When W2MoS5Te (space group Cm) is calculated with rVV10, the volume is 20 Å³ per atom.
When W10AgAu (space group C2/m) is calculated with MACE-MPA-0 (machine-learned potential), the volume is 16 Å³ per atom.
When Ba<sub>2</sub>Mn<sub>2</sub>FeCoP<sub>4</sub> (space group C222, No. 21) (at 9 GPa) is calculated with DFT (PBEsol), the volume is 16 Å³ per atom.
We ran PET-MAD-S 1.6 (machine-learned potential) on Y3HfZr2P6 (space group C2/m) and found that its volume is 20 Å³ per atom.
When Zr6In3CAs2 (space group Cm) is calculated with DFT (r2SCAN), the volume is 21 Å³ per atom.
We ran rMS-RPBEl on ScTiCu<sub>4</sub>GaAl (space group P4/mmm, No. 123) and found that its volume is 14 Å³ per atom.
We ran hybrid DFT (HSE06) on IrSi<sub>2</sub> (space group P-62m, No. 189) and found that its volume is 14 Å³ per atom.
We ran DFT (PBEsol) on Hf2OSe (space group P63/mmc) and found that its volume is 15 Å³ per atom.